First-principles data

compound, space group, case, method, remark, result
Ga3NAs2, "I-4m2, tetragonal", +1.6% biaxial (001) strain at constant perpendicular cell length, LDA, -, E(ε) − E(0) 6.296 meV per atom; mean in-plane stress (negative in compression) 3.476 GPa
ordered Ga0.75Al0.25P0.5As0.5, "Fmm2, orthorhombic", +1.5% biaxial (100) strain at constant perpendicular cell length, GFN1-xTB (tight binding), -, E(ε) − E(0) 4.716 meV per atom; mean in-plane stress (negative in compression) 2.150 GPa
Cd3Be2Se4Te, "R3m, rhombohedral", uniaxially strained by +1% along [0001], PBEsol, -, "E(ε) − E(0) 0.675 meV per atom; uniaxial stress (+ tensile, − compressive) 0.881 GPa"
K4WO5, "I4, tetragonal", (110) plane strained biaxially by +2%, PBEsol, -, E(ε) − E(0) 1.107 meV per atom; mean in-plane stress (negative in compression) 0.597 GPa
bcc Fe, -, "-2.4% strain along the [111] axis, no transverse cell relaxation", EAM (force field), -, "E(ε) − E(0) 7.030 meV per atom; uniaxial stress (+ tensile, − compressive) -8.083 GPa"
ramsdellite TiO2, -, "+2.4% strain along the [001] axis, no transverse cell relaxation", GFN1-xTB (tight binding), -, "E(ε) − E(0) 2.211 meV per atom; uniaxial stress (+ tensile, − compressive) 2.913 GPa"
B7As3Sb4, "R3, rhombohedral", (0001) plane strained biaxially by -2.4%, r2SCAN, doubtful: two programs disagree under PBEsol, E(ε) − E(0) 19.28 meV per atom
In4Ga2AlP7, "R3m, rhombohedral", "+1% strain along the [1-100] axis, no transverse cell relaxation", GFN1-xTB (tight binding), -, "E(ε) − E(0) 0.817 meV per atom; uniaxial stress (+ tensile, − compressive) 1.087 GPa"
RuIrNi4Al2C, "P4/mmm, tetragonal", uniaxially strained by +3.6% along [110], SevenNet-0 (machine-learned potential), -, "E(ε) − E(0) 7.458 meV per atom; uniaxial stress (+ tensile, − compressive) 5.404 GPa"
chalcopyrite ZnSnP2, -, +3% biaxial (110) strain at constant perpendicular cell length, r2SCAN, -, E(ε) − E(0) 21.21 meV per atom; mean in-plane stress (negative in compression) 4.743 GPa
InAl3P3Sb, Pmm2, +2% uniaxial strain along [001], r2SCAN, -, "E(ε) − E(0) 2.240 meV per atom; uniaxial stress (+ tensile, − compressive) 1.546 GPa"
Zn6STe5, "P3m1, trigonal", (10-10) plane strained biaxially by +3%, Stillinger-Weber (force field), -, E(ε) − E(0) 14.21 meV per atom; mean in-plane stress (negative in compression) 2.783 GPa
wurtzite-stannite Cu2CdGeS4, "Pmn2_1, orthorhombic", (010) plane strained biaxially by +1%, LDA, -, E(ε) − E(0) 1.606 meV per atom; mean in-plane stress (negative in compression) 1.351 GPa
InGa3P2Sb2, Cmm2, "+3% uniaxial strain along [100], other dimensions held", N12, -, "E(ε) − E(0) 7.024 meV per atom; uniaxial stress (+ tensile, − compressive) 3.066 GPa"
h-WO3, "P6/mmm, hexagonal", +2% biaxial (11-20) strain at constant perpendicular cell length, PET-OMat-S (machine-learned potential), -, E(ε) − E(0) 17.62 meV per atom; mean in-plane stress (negative in compression) 8.666 GPa
ordered Li2Si0.5Ge0.5S3, "Cm, monoclinic", (001) plane strained biaxially by +3%, PET-MAD-S 1.6 (machine-learned potential), -, E(ε) − E(0) 8.417 meV per atom; mean in-plane stress (negative in compression) 2.152 GPa
RhPt2Cu4Ni, "I4/mmm, tetragonal", -1.5% biaxial (001) strain at constant perpendicular cell length, PET-OMat-S (machine-learned potential), -, E(ε) − E(0) 7.427 meV per atom; mean in-plane stress (negative in compression) -6.313 GPa
epsilon-Ti2N, P42/mnm, -2.4% biaxial strain in the (100) plane, PBEsol, -, E(ε) − E(0) 14.93 meV per atom; mean in-plane stress (negative in compression) -8.260 GPa
In4Al3NAs6, "R3m, rhombohedral", (0001) plane strained biaxially by +1.5%, r2SCAN, -, E(ε) − E(0) 4.673 meV per atom; mean in-plane stress (negative in compression) 2.086 GPa
Al4N2AsSb, Pmm2, "+2% biaxial strain in the (100) plane, other dimensions held", r2SCAN, "doubtful: the k-mesh, or the interpolation on it, may be too coarse", E(ε) − E(0) 10.10 meV per atom; mean in-plane stress (negative in compression) 4.385 GPa
WFe2Ni, "P4/mmm, tetragonal", (001) plane strained biaxially by +0.8%, PET-OMat-S (machine-learned potential), -, E(ε) − E(0) 1.209 meV per atom; mean in-plane stress (negative in compression) 1.959 GPa
ZrPtAl, "P-62m, hexagonal", uniaxially strained by -2% along [1-100], CHGNet 0.3.0 (machine-learned potential), -, "E(ε) − E(0) 1.003 meV per atom; uniaxial stress (+ tensile, − compressive) -0.873 GPa"
CaV2O6, "C2/m, monoclinic", +2.4% biaxial (001) strain at constant perpendicular cell length, PBEsol, -, E(ε) − E(0) 4.612 meV per atom; mean in-plane stress (negative in compression) 2.498 GPa
LaCo2B2, "I4/mmm, tetragonal", "+3% strain along the [001] axis, no transverse cell relaxation", PET-MAD-S 1.6 (machine-learned potential), -, "E(ε) − E(0) 7.627 meV per atom; uniaxial stress (+ tensile, − compressive) 6.029 GPa"
IrMn7, "Fm-3m, cubic", "+1% strain along the [001] axis, no transverse cell relaxation", MACE-MPA-0 (machine-learned potential), -, "E(ε) − E(0) 0.755 meV per atom; uniaxial stress (+ tensile, − compressive) 2.055 GPa"
ordered Mg0.2Hg0.8S, "P3m1, trigonal", uniaxially strained by -1% along [1-100], r2SCAN, -, "E(ε) − E(0) 0.367 meV per atom; uniaxial stress (+ tensile, − compressive) -0.423 GPa"
SiSn, P-3m1, +2% uniaxial strain along [11-20], CHGNet 0.3.0 (machine-learned potential), -, "E(ε) − E(0) 0.802 meV per atom; uniaxial stress (+ tensile, − compressive) 0.453 GPa"
Ti2AlN, "P6_3/mmc, hexagonal", "+1.6% strain along the [0001] axis, no transverse cell relaxation", PET-OMat-S (machine-learned potential), -, "E(ε) − E(0) 3.060 meV per atom; uniaxial stress (+ tensile, − compressive) 4.475 GPa"
SrCu2O3, Cmmm, +1.2% shear strain between [001] and [010], SevenNet-l3i5 (machine-learned potential), -, E(ε) − E(0) 0.109 meV per atom; shearing stress 0.213 GPa
2H delafossite AgAlO2, -, shear strain of +4.5% between the [0001] and [11-20] directions, r2SCAN, -, E(ε) − E(0) 1.298 meV per atom; shearing stress 0.824 GPa
alpha-Mg2C3, -, (001) plane strained biaxially by +1%, PBEsol, -, E(ε) − E(0) 1.508 meV per atom; mean in-plane stress (negative in compression) 1.987 GPa
CuCo5, "Cmmm, orthorhombic", +2.25% biaxial (100) strain at constant perpendicular cell length, r2SCAN, doubtful, E(ε) − E(0) 14.24 meV per atom